DFT results

* Al2Pd4Mg3 in P-3m1, trigonal, (11-20) face, 8.7 Å film: r2SCAN electron work function 4.21 eV
* Ca2SrO3 in P-3m1, trigonal: rigid-ion Morse (force field) polycrystalline shear modulus in the Voigt-Reuss-Hill approximation 56.25 GPa, Young's modulus (Voigt–Reuss–Hill average) 142.7 GPa, C11 172.3 GPa, C12 58.17 GPa, C13 76.80 GPa, C33 157.7 GPa
* LaSi2TaO8 in I-4, tetragonal, substitutional Cl on the O site (Cl(O)) (site 2 of 2), 1 in 32: vdW-DF2 net spin magnetization integrated over the cell 1.001 μ_B, largest local spin magnetic moment μ_spin 0.505 μ_B
* 6R-TaSe2, substitutional Sn on the Ta site (Sn(Ta)) (site 2 of 2), 1 in 8: r2SCAN+rVV10 substitutional energy 3.34 eV
* ScY4Sb5 in I4/m, tetragonal, (100) face, 14.4 Å film: PBEsol surface energy per unit area 0.88 J/m²
* RuS in P4/nmm, tetragonal, freestanding sheet, 4 layers: r2SCAN+D3(BJ) energy of cleavage 0.55 J/m²
* Fe8Nb3Ta in R3m, rhombohedral, substitutional Mn on the Fe site (Mn(Fe)) (site 2 of 4), 1 in 32: PBEsol substitutional energy 0.03 eV
* In2Cu4TiMg in P4/mmm, tetragonal, substitutional vanadium on the Ti site, 1 in 4: PBEsol density of states within about 0.4 eV of the Fermi energy 0.388 states/eV per atom